With rev-vdW-DF2, we obtain for H2O adsorbed on Si-terminated PtSi(011) (axes b < a < c) precovered with 7.6 O per nm² (1.58 nm² cell) (remark: the surface itself rearranges; the layer rearranges into a lower form than its reference; the layer has a lower arrangement that the search missed; may include a further rebuilding of the surface) a shortest bond from adsorbate O to surface Si of 1.88 Å and a longest O-H bond length within the adsorbate of 1.04 Å.